Mo2C (Pbcn), cleavage along the (001) plane, ζ-Fe2N-type structure, axes a < c < b, a cut that shares one atomic plane's atoms between the two sides, with C outermost on both sides by r²SCAN+rVV10 on r²SCAN geometries (remark: not checked against measurements; this cut was chosen for its relaxed work, and a flat one may break fewer bonds) => rigid W_sep (both faces together, unrelaxed) 8.15 J/m2, critical stress σ_c for rigid cleavage, estimated at the r²SCAN peak-stress opening 52.4 GPa
fcc Rh(111) / ~10 Å melt-quenched Ta2N / fcc Rh(111) junction, the lowest in energy of 3 small samples, listed from the bottom up, close-packed rows parallel, the two leads aligned by r2SCAN (remark: this method missed its lab check; a learned potential made the glass; the film has at least partly crystallized; it has moments that may be an artifact) => rigid-separation work at the weakest cleavage plane 3.47 J/m2, relaxed work of separation at the weakest rigid cut 3.20 J/m2, unrelaxed W_ad, lower Rh/Ta2N 6.25 J/m2, rigid work of separation between the Ta2N and the upper Rh 6.44 J/m2
NbAs (I41md), cleavage along the (001) plane, NbAs-type structure, cut between atomic planes 1.97 Å apart, with Nb outermost on one side and As on the other by PBEsol on rescaled r²SCAN geometries (remark: not checked against measurements) => rigid W_sep (both faces together, unrelaxed) 4.53 J/m2, critical stress σ_c for rigid cleavage, estimated at the r²SCAN peak-stress opening 30.7 GPa
LiNbO3 (R3c), cleavage on the (10-10) plane, LiNbO3-type structure, a corrugated cut whose sides interlock by 0.24 Å, with O outermost on one side and Li and O on the other by r2SCAN (remark: not checked against measurements; a lower magnetic state may have been missed; may depend on the slab's thickness) => rigid W_sep (both faces together, unrelaxed) 5.55 J/m2, rigid W_sep per broken bond 1.37 eV
TiO2 (I41/amd), cleavage along the (110) plane, anatase structure, cut between atomic planes 1.34 Å apart, with Ti and O outermost on both sides by PBEsol on rescaled r²SCAN geometries (remark: not checked against measurements) => rigid W_sep (both faces together, unrelaxed) 4.46 J/m2, critical stress σ_c for rigid cleavage, estimated at the r²SCAN peak-stress opening 32.0 GPa